DFT results

r2SCAN+rVV10 run on NaBiO3 [C2/m] finished: magnetization M = 0.00 μB per atom
r2SCAN+rVV10 run on LiAgI2 [I4_1/amd] finished: magnetization M = 0.00 μB per atom
r2SCAN run on HfGeTe [P4/nmm] finished: magnetization M = 0.00 μB per atom
r2SCAN run on CaNi2Al4Si3 [P-3m1] finished: heat of formation = -0.45 eV/atom
HSE06 run on LaSBr [P2_1/c] finished: theoretical smallest direct band-gap energy Eg,dir = 3.78 eV
HSE06 run on ZnBeO2 [I-42d] finished: theoretical smallest direct band-gap energy Eg,dir = 4.60 eV
r2SCAN run on Ra2BaZrO5 [Ima2] finished: heat of formation = -3.04 eV/atom
r2SCAN+rVV10 run on CuZn3Po4 (111) [P-43m] finished: γ_surf = 0.54 J m-2